First-principles data

Q: What does vdW-DF3-opt2 give for MoBiN3 [#40]?
A: The me* is 0.41 mₑ.

Task: estimate the rVV10 result for C8H16N2O8S2 [#2] ([001] axis strained by -1.5%, remaining dimensions unchanged) (remark: doubtful).
Answer: me* 3.73 mₑ

Task: estimate the SOGGA result for Al2Li2SiS6 [#9].
Answer: me* 0.42 mₑ

Task: estimate the LDA result for C12H10Cl2CdN2O4 [#2].
Answer: me* 6.15 mₑ

Q: What does r²SCAN give for C14H12N2S4 [#2] (remark: doubtful)?
A: The me* is 2.20 mₑ.

Q: What does r²SCAN give for SrBaNa2B2O6 [#8] ((100) plane strained biaxially by -2%)?
A: The me* is 0.56 mₑ.

Q: What does HSE give for Mg3MoN4 [Pmn21] (+0.75% biaxial strain in the (010) plane) (remark: doubtful)?
A: The me* is 2.52 mₑ.

Task: estimate the r²SCAN result for AgK2Fr3SbP [#160].
Answer: me* 0.18 mₑ

Task: estimate the GGA-PBEsol result for ZnPbIn2Cl6 [#148] (same cell size and shape as In2PbMnCl6).
Answer: me* 0.45 mₑ

Q: What does r2SCAN+rVV10 give for AlGaZnS4 [#82] (+2.4% biaxial strain parallel to (001), zero out-of-plane strain)?
A: The me* is 0.26 mₑ.

Task: estimate the EV93 result for C4H10N2O4 [#19] ((001) plane strained biaxially by -1.5%).
Answer: me* 3.42 mₑ

Task: estimate the r2SCAN+D3(BJ) result for C6H8N2O2S [P21/c] (remark: doubtful).
Answer: me* 1.89 mₑ

Task: estimate the GGA-PBEsol result for Li2BaGeO4 [I-42m].
Answer: me* 0.46 mₑ

Q: What does r²SCAN give for high-pressure clinoenstatite (MgSiO3) [#15] ((100) plane strained biaxially by +2%)?
A: The me* is 0.42 mₑ.

Task: estimate the revTPSS result for HfO2 [#62].
Answer: me* 0.66 mₑ

Q: What does SCAN+rVV10 give for SrMgYTaO6 [F-43m]?
A: The me* is 0.88 mₑ.

Task: estimate the r²SCAN result for K4Na2AsBi [#187].
Answer: me* 0.11 mₑ

Task: estimate the GGA-PBEsol result for Sn2RbTlO3 [#166].
Answer: me* 0.39 mₑ

Task: estimate the LDA result for GaO [#92].
Answer: me* 0.78 mₑ

Q: What does PBEsol+D3(BJ) give for CsInSnF6 [P312] (remark: doubtful: it relaxed to a cell whose proportions differ from the given one's by over 8%)?
A: The me* is 1.84 mₑ.

Task: estimate the r²SCAN result for SnHgTl2S4 [#5] (same cell size and shape as Cs2HgSnS4) (remark: doubtful).
Answer: me* 0.59 mₑ

Q: What does LDA give for C7H10Se5 [#1] (remark: doubtful)?
A: The me* is 3.60 mₑ.

Q: What does r²SCAN give for ordered In0.5Al0.5N [#12]?
A: The me* is 0.21 mₑ.

Q: What does GGA-PBEsol give for ZrCa5BaO8 [#71] (same cell size and shape as BaSr5ZrO8)?
A: The me* is 0.44 mₑ.